We ran HSE on a Hf atom (bonded to 7 O at 1.96 to 2.40 Å; 0.3 Å into the amorphous SiO2 from the SiO2/HfO2 interface nearest the channel's lower face) in a stack of HfO2/SiO2/Si(001) (remark: one small model of the interface) and found that its IAO partial charge on Hf in the ground state is 1.61 e.